DFT results

GFN1-xTB (tight binding) run on β-Si3N4, -2.4% biaxial strain in the (0001) plane, other dimensions held finished: strain-induced change in total energy = 20.40 meV per atom, average in-plane normal stress (+ tensile, − compressive) = -12.61 GPa
PBE run on HfZr4O10 (space group I4/m), +1.5% biaxial strain in the (100) plane finished: strain-induced change in total energy = 7.069 meV per atom, average in-plane normal stress (+ tensile, − compressive) = 6.649 GPa